DFT results

* gas-phase ion-pair dissociation e⁻ + VO(NH2)3 → V(NH2)3⁺ + O⁻ + e⁻: PBE0-D3(BJ)//ωB97X-D3(BJ) (remark: not checked against measurements) thermochemical threshold energy at 0 K 11.52 eV
* gas-phase dissociative ionization e⁻ + GeMe2 → GeMe⁺ + CH3 + 2 e⁻: CCSD(T)//ωB97X-D3(BJ) (remark: not checked against measurements; a structure keeps a stray imaginary mode) thermochemical threshold energy at 0 K 9.74 eV
* gas-phase dissociative ionization e⁻ + EtOH → C2H5⁺ + OH + 2 e⁻, parent molecule: ethanol: PBE0-D3(BJ)//ωB97X-D3(BJ) thermochemical threshold energy at 0 K 12.00 eV
* the gas-phase ion-pair formation e⁻ + RuHCl → RuH⁺ + Cl⁻ + e⁻: B2GP-PLYP-D3(BJ)//ωB97X-D3(BJ) (remark: not checked against measurements; a ground state's spin is unsure) thermochemical threshold energy at 0 K 8.12 eV
* gas-phase ion-pair formation e⁻ + PH2(OtBu) → PH(OtBu)⁺ + H⁻ + e⁻: r2SCAN-D4//ωB97X-D3(BJ) (remark: not checked against measurements) thermochemical threshold energy at 0 K 9.90 eV
* dissociative electron attachment to gas-phase GeCl3(NSi2H6) producing GeCl3⁻ and NSi2H6: r2SCAN-D4//ωB97X-D3(BJ) (remark: not checked against measurements) thermochemical threshold energy at 0 K -0.23 eV
* gas-phase dissociative electron attachment e⁻ + Ti(iPr)(OMe)3 → Ti(iPr)(OMe)2⁻ + OCH3: r2SCAN-D4//ωB97X-D3(BJ) (remark: not checked against measurements; a ground state's spin is unsure) thermochemical threshold energy at 0 K 4.32 eV
* O-loss channel forming WOCl2⁻ in DEA to gaseous WO2Cl2: r2SCAN-D4//ωB97X-D3(BJ) (remark: not checked against measurements) thermochemical threshold energy at 0 K 5.51 eV
* the gas-phase dissociative ionization e⁻ + InI → In + I⁺ + 2 e⁻: CCSD(T)//ωB97X-D3(BJ) (remark: not checked against measurements) thermochemical threshold energy at 0 K 13.39 eV
* gas-phase dissociative electron attachment e⁻ + CF3CF2CHF2 → n-C3F7 + H⁻, parent molecule: 1,1,1,2,2,3,3-heptafluoropropane: PBE0-D3(BJ)//ωB97X-D3(BJ) (remark: not checked against measurements) thermochemical threshold energy at 0 K 3.55 eV
* dissociative (e,2e) ionization of gas-phase SnCl2(CO) to CO⁺ and neutral SnCl2: ωB97M-V//ωB97X-D3(BJ) (remark: not checked against measurements) thermochemical threshold energy at 0 K 14.39 eV
* gas-phase dissociative ionization e⁻ + Hnacnac → CH3NC(CH3)CHCCH3 + NHMe⁺ (rearranged) + 2 e⁻, parent molecule: N,N'-dimethyl-2,4-pentanediimine (enamine): B2GP-PLYP-D3(BJ)//ωB97X-D3(BJ) (remark: this method's mean absolute error is over its lab check's limit) thermochemical threshold energy at 0 K 10.40 eV